DFT results

Ta-site Pd in amorphous Ta<sub>2</sub>N, averaged over sites
functional: RPBE on r2SCAN geometries
remark: not checked against measurements; a learned potential made the glass; only 2 sites gave a value; sites were chosen for an easy hop of the host's atom
hopping barrier to a neighbouring vacant Ta site: 0.26 eV

amorphous Ru<sub>50</sub>Ta<sub>50</sub> with one Ta atom replaced by V, averaged over sites
functional: RPBE on r2SCAN geometries
remark: not checked against measurements; a learned potential made the glass; only 2 sites gave a value; sites were chosen for an easy hop of the host's atom
hopping barrier to a neighbouring vacant Ta site: 0.69 eV

Ta-site Mg in amorphous Ta<sub>2</sub>N, averaged over sites
functional: r2SCAN meta-GGA
remark: not checked against measurements; a learned potential made the glass; only 2 sites gave a value; sites were chosen for an easy hop of the host's atom
hopping barrier to a neighbouring vacant Ta site: 0.49 eV
E<sub>a</sub>(vacancy hop) − E<sub>a</sub>(Ta self-hop), from barrier difference minus vacancy binding: -0.53 eV

Ta-site Ru in amorphous Ru<sub>50</sub>Ta<sub>50</sub>, averaged over sites
functional: RPBE on r2SCAN geometries
remark: not checked against measurements; a learned potential made the glass; only 2 sites gave a value; sites were chosen for an easy hop of the host's atom
hopping barrier to a neighbouring vacant Ta site: 1.55 eV

Si on Ta's site in amorphous TaC, mean over sites
functional: r2SCAN meta-GGA
remark: not checked against measurements; a learned potential made the glass; only 2 sites gave a value; sites were chosen for an easy hop of the host's atom
hopping barrier to a neighbouring vacant Ta site: 0.58 eV

Y on Ta's site in amorphous Ta2N, mean over sites
functional: RPBE on r2SCAN geometries
remark: not checked against measurements; a learned potential made the glass; some hops end in hardly any well; only 2 sites gave a value; sites were chosen for an easy hop of the host's atom
hopping barrier to a neighbouring vacant Ta site: 0.55 eV

Ta-site Pt in amorphous Ta<sub>36</sub>Si<sub>14</sub>N<sub>50</sub>, averaged over sites
functional: PBEsol on r2SCAN geometries
remark: not checked against measurements; a learned potential made the glass; the glass settled further at some sites; only 1 site gave a value; sites were chosen for an easy hop of the host's atom
hopping barrier to a neighbouring vacant Ta site: 1.44 eV

Ta-site Bi in amorphous TaN, averaged over sites
functional: r2SCAN meta-GGA
remark: not checked against measurements; a learned potential made the glass; some hops end in hardly any well; only 1 site gave a value; sites were chosen for an easy hop of the host's atom
hopping barrier to a neighbouring vacant Ta site: 0.42 eV